{"compound": "N-doped Σ5 (001) twist grain boundary in bcc Mo", "system": "solute in its most stable interstitial site, area per solute 0.99 nm²", "method": "r2SCAN", "remark": "this method missed its lab check", "ΔE_seg from a bulk Mo interstitial site (negative = attractive) [eV]": -2.70}